Computed values

At the DD-r2SCAN level, Pt on Si's site in 4H-SiC (P63mc) (on the hexagonal site of Si, net spin 2 μB at charge 0 and 3 μB at charge -1) (remark: the spin is unsure; such barriers missed their lab check, and real ones can be far lower) shows a classical barrier to electron trapping by the defect in charge state 0, from configuration-coordinate curves of 1.42 eV, a Marcus barrier for electron capture in charge state 0 of 1.65 eV and a Marcus hole-capture barrier, q = -1 of 1.93 eV.